Simulation summary

[r2SCAN+SOC] Mo2 Ta1 Ti2 (R-3m, No. 166): volume = 16.4 Å³ per atom
[r2SCAN] Sc2RuIr (Fm-3m), (110) surface, 4.5 Å film: density of states within about 0.2 eV of the Fermi level = 1.040 states/eV per atom
[r2SCAN] Au1 Ba1 Sc1 (P4/nmm, No. 129): formation energy = -0.56 eV per atom
[r2SCAN] As5 Ga5 In2 P2 (Imm2, No. 44), neutral In vacancy (V_In) (next to 4 As), 28-atom simulation cell: mean outward shift of the defect site's first shell of neighbours = -0.206 Å, largest shift of a host atom = 0.216 Å
[r2SCAN] Y3ScO6 (R-3), Mn substituting for Sc (site 2 of 2), 1 in 4: lattice constant a = 9.388 Å, lattice constant c = 10.97 Å, mean distance from the doped site to its 6 nearest neighbours = 2.034 Å, change in volume per atom = -1.406 %
[LDA] Hg1 O2 Rb2(110) slab (I4/mmm, No. 139), slab thickness = 11.6 Å: ionization potential = 4.18 eV
[LDA] Pd4Ge4Se3S (P1) (remark: doubtful: it includes the strain energy of another functional's geometry): energy of mixing from PdGeS and PdGeSe in the Pca21 structure = 8.887 meV/atom
[HSE06] Al1 Sb1 (P4_2/mnm, No. 136): mean electron effective mass = 0.22 electron masses [lab value: Al1 Sb1 (F-43m): electron mass 0.39 m_e (300 K)]
[LDA] Ba1 O14 P4 V2 (P-1, No. 2), Cl-for-O substitution (Cl_O) (site 5 of 7), 1-in-28 replacement: calculated widest gap near the Fermi level = 1.288 eV, calculated gap between filled and empty levels = 0.000 eV
[HISS+SOC] IrBiS (Pca21), (100) surface, 9.2 Å film: calculated band gap = 0.60 eV
[PBEsol+D3(BJ)] Cd2 Hg1 Te3 (C2, No. 5): calculated widest gap near the Fermi level = 0.608 eV, calculated gap between filled and empty levels = 0.608 eV
[rVV10] Ca2 Mg1 O3 (P-3m1, No. 164), Cu-for-Mg substitution (Cu_Mg), 1-in-4 replacement: calculated widest gap near the Fermi level = 2.864 eV, calculated gap between filled and empty levels = 0.000 eV